transition state of the gas-phase oxidative addition Ir(acac)(cod) + CH3CH2I → Ir(C2H5)(acac)(cod)I, singlet path; acac: acetylacetonate, cod: 1,5-cyclooctadiene
functional: ωB97X-D3(BJ)
breaking carbon–iodine bond distance: 2.50 Å
MBO(C–I) for the breaking bond: 0.64
interatomic distance R(Ir-C) of the incipient bond: 2.68 Å
Mayer bond order of the forming Ir-C bond: 0.30
interatomic distance R(Ir-I) of the incipient bond: 2.72 Å
Mayer bond order of the forming Ir-I bond: 0.55